Computed values

According to r²SCAN on r²SCAN+rVV10 geometries, a surface O atom (bonded to 2 Al, and to Si of the adsorbate; accepting an H bond from O; 0.1 Å above the adsorbate-free surface's top heavy atom) beside the adsorbed product of the step O-H* + SiH2Cl2 → O-SiH2Cl* + HCl on hydroxyl-terminated α-Al$_2$O$_3$(0001) at a bridging OH coverage of 15.3 nm⁻² (surface coverage 0.73 nm⁻²) (remark: the product may have lower forms) has a ground-state q$_{Bader}$(O) of -1.63 e and a Q$_{Bader}$ of O (final state, incl. core-hole charge) of -0.94 e.
According to r2SCAN, the (F$_\text{O}$ + v$_\text{O}$) complex in monoclinic zirconium(IV) oxide (#14) (net charge -1, at one O lattice position having 4 Zr atoms 2.15 to 2.27 Å away and another having 3 Zr atoms 2.05 to 2.16 Å away) has a Bader charge of one O atom 3.9 Å from the defect center (lower value of the 2 types at that distance) of -1.38 e, an average Bader charge of 2 O atoms 3.9 Å from the defect center (higher-valued of 2 types at that distance) of -1.31 e, a q$_{Bader}$(O) for one atom 4.3 Å from the defect center of -1.31 e, a q$_{Bader}$(Zr) for one atom 4.8 Å from the defect center of 2.64 e and a q$_{Bader}$(Zr) for one atom 5.2 Å from the defect center of 2.63 e.
According to r²SCAN on r²SCAN+rVV10 geometries, a surface O atom (bonded to Si, and to Si of the adsorbate; 0.4 Å below the adsorbate-free surface's top heavy atom) beside the adsorbed product of the step O-H* + SiH2I2 → O-SiH2I* + HI on amorphous SiO2 with 4.1 OH per nm² (coverage 0.69 per nm²) (remark: one small patch, and a learned potential made the glass; the surface is metastable, as it has a lower form; the product may have lower forms) has a ground-state q$_{Bader}$(O) of -1.63 e and a Q$_{Bader}$ of O (final state, incl. core-hole charge) of -0.91 e.
According to r2SCAN, the (Al$_\text{Ge}$ + H$_\text{i}$) complex in tetragonal germanium(IV) oxide (charge 0, atom: O with 1 H at 0.99 Å, 1 Al at 1.99 Å and 2 Ge at 1.99 to 2.03 Å, 1.0 Å from the defect) has an O Bader charge q (ground state) of -1.36 e and an O Bader charge variation ΔQ with respect to the perfect lattice of -0.07 e.
According to r²SCAN on r²SCAN+rVV10 geometries, a surface O atom (bonded to 2 Hf, and to B of the adsorbate; 0.6 Å below the adsorbate-free surface's top heavy atom) beside intact adsorbed BCl3 on hydroxylated m-HfO$_2$(-111) with terminal and bridging OH coverages of 2.3 and 2.3 nm⁻² (surface coverage 0.76 nm⁻²) (remark: a bond of the surface opens) has a ground-state q$_{Bader}$(O) of -1.50 e and a Q$_{Bader}$ of O (final state, incl. core-hole charge) of -0.89 e.
At the r2SCAN level, the point defect Al$_\text{Zr}$ in hafnium zirconate (#7) (-1 charge state, polar o-phase, Hf and Zr ordered on alternate (001) planes) shows a mean QTAIM charge q(O) of 2 atoms 1.9 Å from the centre of the defect of -1.42 e, a mean QTAIM charge q(O) of 3 atoms 2.0 Å from the centre of the defect of -1.41 e, a q$_{Bader}$(O) for one atom 2.1 Å from the defect center of -1.38 e, a q$_{Bader}$(O) for one atom 2.8 Å from the defect center of -1.27 e, a q$_{Bader}$(Hf) for one atom 3.2 Å from the defect center of 2.65 e and a q$_{Bader}$(O) for one atom 3.2 Å from the defect center of -1.31 e.
At the r2SCAN level, the point defect Rh$_\text{Ga}$ in indium gallium zinc oxide (#10) (row-ordered Ga/Zn, charge state +2) shows a q$_{Bader}$(O) for one atom 1.8 Å from the defect center of -0.95 e, a mean QTAIM charge q(O) of 2 atoms 1.9 Å from the centre of the defect of -1.02 e, a q$_{Bader}$(O) for one atom 2.0 Å from the defect center of -1.13 e, a q$_{Bader}$(O) for one atom 2.1 Å from the defect center of -1.17 e, a q$_{Bader}$(Ga) for one atom 3.2 Å from the defect center of 1.91 e and a mean QTAIM charge q(Zn) of 2 atoms 3.2 Å from the centre of the defect of 1.32 e.
At the r2SCAN level, an O atom (bonded to 1 Ti at 1.94 Å and 2 Hf at 2.02 to 2.29 Å; 5.2 Å from the defect's centre; 2.0 Å into the monoclinic HfO2(010) from the electrode's outer plane) at an O vacancy (4.3 Å into the monoclinic HfO2(010) from the electrode's outer plane) in a stack of monoclinic HfO2(010) between TiN(001) electrodes with 3.7 more O per nm² (remark: one small model of the interface; includes a wider rearrangement of the stack) shows a q$_{Bader}$(O) in the ground state of -1.28 e and a core-hole-induced increase in on-site electron occupation for bands within about 1 eV of E$_F$ of 0.00.
At the r2SCAN level, the (Ge$_\text{Ga}$ + v$_\text{Ga}$) complex in monoclinic gallium sesquioxide (charge -2, on the Ga site with 4 O at 1.84 to 1.87 Å, atom: O with 3 Ga at 1.89 to 1.94 Å, 2.0 Å from the defect) shows an O Bader charge q (ground state) of -1.27 e and an O Bader charge variation ΔQ with respect to the perfect lattice of 0.04 e.
According to r2SCAN, Pb on Zn's site in wurtzite ZnO (P63mc) (charge +2) has a mean QTAIM charge q(O) of 4 atoms 2.1 Å from the centre of the defect of -1.16 e, a q$_{Bader}$(O) for one atom 3.0 Å from the defect center of -1.27 e, a mean QTAIM charge q(Zn) of 3 atoms 3.3 Å from the centre of the defect of 1.28 e and a mean QTAIM charge q(Zn) of 7 atoms 3.4 Å from the centre of the defect of 1.28 e.
According to r2SCAN, the (O$_\text{N}$ + v$_\text{N}$) complex in disilicon dinitride oxide (#36) (charge -2, atom: O with 2 Si at 1.64 to 1.71 Å, part of the defect) (remark: the vacancy's electrons may be shared out unevenly) has an O Bader charge q (ground state) of -1.61 e and an O Bader charge variation ΔQ with respect to the perfect lattice of 0.03 e.
According to r2SCAN, the point defect v$_\text{Ti}$ in rutile (titanium(IV) oxide) (charge state -4) has a mean QTAIM charge q(O) of 6 atoms 2.1 Å from the centre of the defect of -1.02 e, a mean QTAIM charge q(Ti) of 2 atoms 2.8 Å from the centre of the defect of 2.30 e and a mean QTAIM charge q(Ti) of 8 atoms 3.5 Å from the centre of the defect of 2.29 e.
At the r2SCAN level, the V_B–O complex in titanium diboride (#191) (oxygen with 1 B in its first coordination shell) shows a net Bader charge of oxygen of -1.52 e and a QTAIM atomic basin volume of O of 9.1 Å^3.
According to r²SCAN on r²SCAN+rVV10 geometries, an O atom (in MoO2; bonded to Mo; one of 2 alike) of the adsorbed product of the step MoO2Cl* → MoO2* + Cl* (earlier: MoO2Cl2 dissociates at its bond to Cl) on pristine Pt(111) (surface coverage 0.94 nm⁻²) (remark: the program warned about the relaxation's electronic state; the product may have lower forms) has a ground-state q$_{Bader}$(O) of -0.80 e, a Q$_{Bader}$ of O (final state, incl. core-hole charge) of -0.58 e and a number of electrons gained by the adsorbate on core-hole formation from Bader analysis, which overestimates the charge transfer of 0.88.
At the r²SCAN on r²SCAN+rVV10 geometries level, an O atom (in C4H8O; bonded to C, and to Si of the surface) of reacted butanal (turned into C4H10NO (with NH2 from the slab, on Si)) on β-Si3N4(0001) with 6.0 NH2 and 6.0 NH per nm² (coverage 0.67 per nm²) (remark: other products may be lower) shows a ground-state q$_{Bader}$(O) of -1.40 e, a Q$_{Bader}$ of O (final state, incl. core-hole charge) of -0.80 e and a number of electrons gained by the adsorbate on core-hole formation from Bader analysis, which overestimates the charge transfer of 0.30.
At the r²SCAN on r²SCAN+rVV10 geometries level, an O atom (bonded to Mo, and to 2 Ru of the surface) of intact adsorbed MoO2Cl2 on (0001) face of ruthenium with 25% of its hcp hollows filled by oxygen in a 2×2 superstructure (surface coverage 0.99 nm⁻²) (remark: at best metastable, as a reacted form is lower) shows a ground-state q$_{Bader}$(O) of -0.97 e, a Q$_{Bader}$ of O (final state, incl. core-hole charge) of -0.70 e and a number of electrons gained by the adsorbate on core-hole formation from Bader analysis, which overestimates the charge transfer of 0.77.